diffusion of the pair of substitutional S and a vacancy on Co sites along the coincidence interface of Si-terminated CoSi2(111) with β-Si3N4(0001), matched at 4:1 surface cells, rotated by 0°, Si3N4 strained by -1.2% and -1.2% / RPBE (remark: the same calculation in r2SCAN missed its lab check; an idealized interface; may depend on the cell's width; depends on the coverage, as the cell is narrow) / segregation energy from the same defect in bulk CoSi2 (negative if bound) -0.74 eV
diffusion of the pair of substitutional Al and a vacancy on Si sites along the Σ5 (310)[001] symmetric tilt grain boundary in fluorite CoSi2 / GGA-PBEsol (remark: not checked against measurements) / segregation energy from the same defect in bulk CoSi2 (negative if bound) -1.89 eV
diffusion of the interstitial H along the coincidence interface of Si-terminated CoSi2(111) with Ta-terminated WC-type TaN(0001), matched at 7:12 surface cells, rotated by 10.9°, TaN strained by -2.2% and -2.2% / r²SCAN (remark: this method missed its lab check; an idealized interface) / segregation energy from the same defect in bulk CoSi2 (negative if bound) -1.26 eV